With r2SCAN meta-GGA, we obtain for a neutral Fe vacancy in FePt₄ [I4/m] (iron-rich environment) an E_form of 1.86 eV.

With r2SCAN meta-GGA, we obtain for MgGa₂GeN₄ [I4̄2m] an enthalpy of formation of -0.67 eV/atom.

Calculations on the (010) La₁₂Sn₅S₂₈ surface [P1] with r2SCAN+rVV10 (remark: may be polar) yield a surface energy of 0.80 J/m^2.

With r2SCAN meta-GGA, we obtain for the (031) Hf₃TiN₂ surface [Amm2] a surface energy of 2.25 J/m^2.

Calculations on the (111) surface of MgPd2In3 [Fd-3m] with r2SCAN meta-GGA yield a surface energy of 0.68 J/m^2.

With revTPSS, we obtain for NbW₅ [Cmmm] a cell volume per atom of 15.9 A^3/atom.

Calculations on Ta₂Nb₃C₄ [C2/m] with r2SCAN meta-GGA yield an enthalpy of formation of -0.67 eV/atom.

Calculations on Tm5Rh4Ge10 [P4/mbm] with r2SCAN meta-GGA yield an enthalpy of formation of -0.84 eV/atom.